Cd2HgZnTe4 in Amm2, V substituting for Zn, 1 in 4
functional: DFT (LDA)
remark: doubtful: the moment doesn't fit the electron count, so bands are partly filled on this k-mesh
calculated gap between filled and empty levels: 0.000 eV

chalcopyrite ZnSnP2 in I-42d, Ta substituting for Zn, 1 in 8
functional: DFT-PBEsol
remark: doubtful: the moment doesn't fit the electron count, so bands are partly filled on this k-mesh
calculated gap between filled and empty levels: 0.000 eV

rhombohedral Ga₃In₅As₈ in R3, no. 146
functional: hybrid DFT (HSE06)
calculated gap between filled and empty levels: 0.049 eV

orthorhombic Ga₂Zn₃Si₃N₈ in Cmm2, no. 35, neutral Zn_Ga center (next to 2 N), 32-atom cell
functional: vdW-DF-C09
calculated gap between filled and empty levels: 0.000 eV

orthorhombic Nb₅Ta₃P₈ in Amm2, no. 38
functional: WC
calculated gap between filled and empty levels: 0.000 eV

monoclinic PtSn₃S₄Se₄ in Pm, no. 6, neutral V_Sn center (next to 2 S and 4 Se), 24-atom cell
functional: DD-r2SCANH
calculated gap between filled and empty levels: 0.104 eV

Pb7HgTe8 in Pmmm
functional: optB86b-vdW
calculated gap between filled and empty levels: 0.132 eV

trigonal Ti₂Hf₃Se₁₀ in P-3m1, no. 164, neutral V_Se center (site 1 of 5), 45-atom cell
functional: optB88-vdW
calculated gap between filled and empty levels: 0.000 eV

post-perovskite MgGeO₃ in Cmcm, no. 63, Co_Mg center, 1 in 6
functional: DFT (LDA)
calculated gap between filled and empty levels: 0.114 eV

Sn7SiGe8 in P1
functional: AM05
calculated gap between filled and empty levels: 0.000 eV

InAl5N3As3 in Cm
functional: DFT (r2SCAN)
calculated gap between filled and empty levels: 0.136 eV

SnGeSe2 in P3m1, Li substituting for Ge (site 2 of 3), 1 in 9
functional: DFT-PBEsol
calculated gap between filled and empty levels: 0.000 eV

ZrGeO4 in C2/c, Fe substituting for Zr, 1 in 4
functional: hybrid DFT (HSE06)
calculated gap between filled and empty levels: 0.310 eV
net spin moment of the cell: 4 μB
largest spin moment on one atom: 4.001 μB

tetragonal CuLi₂AsS₄ in I-42m, no. 121, Ni_Li center, 1 in 8
functional: hybrid DFT (HSE06)
remark: doubtful
calculated gap between filled and empty levels: 1.070 eV

trigonal Y₂H₂BrI₃ in P3m1, no. 156, neutral V_Y center (site 1 of 2), 32-atom cell
functional: DD-PBE0
calculated gap between filled and empty levels: 0.000 eV

SbSe₂, Bi_Sb center in a sheet, 1 in 12
functional: r2SCAN+rVV10
calculated gap between filled and empty levels: 0.000 eV

rhombohedral Al₂Ga₄InAs₇ in R3m, no. 160, neutral Al_As center (site 5 of 7), 42-atom cell
functional: DFT-PBEsol
remark: doubtful: the moment doesn't fit the electron count, so bands are partly filled on this k-mesh
calculated gap between filled and empty levels: 0.000 eV

Ga8P5Sb3 in R3, neutral P-on-Ga antisite (next to 2 P and 2 Sb), 32-atom cell
functional: HSEsol
calculated gap between filled and empty levels: 0.076 eV

tetragonal Si₇C in I-42m, no. 121, neutral V_Si center (site 2 of 3), 32-atom cell
functional: DD-RSH-CAM
calculated gap between filled and empty levels: 0.079 eV

In8PAs3Sb4 in Pmm2, Si substituting for In (site 8 of 8), 1 in 16
functional: GAM
calculated gap between filled and empty levels: 0.000 eV

orthorhombic Zn₃CdSe₂Te₂ in Pmm2, no. 25, neutral V_Cd center, 32-atom cell
functional: DFT (r2SCAN)
remark: doubtful: the k-points may have missed a band edge, or a crossing of bands
calculated gap between filled and empty levels: 0.289 eV

trigonal AlIrBaO₆ in P312, no. 149
functional: DFT-PBEsol
calculated gap between filled and empty levels: 0.000 eV

Ge2Sb4SeTe7 in Pm, Pb substituting for Sb (site 3 of 4), 1 in 8
functional: hybrid DFT (HSE06)
calculated gap between filled and empty levels: 0.000 eV

hexagonal Ca₃AsP₂ in P-62m, no. 189, Si_As center, 1 in 6
functional: DFT (LDA)
calculated gap between filled and empty levels: 0.000 eV